DFT results

formula, system, functional, highest net Hirshfeld spin carried by any one H atom bonded only to the central B, Hirshfeld spin density on the ethyl group
gaseous BH2Et⁺, "doublet, cation of: ethylborane", ωB97X-D3(BJ), 0.06, 0.70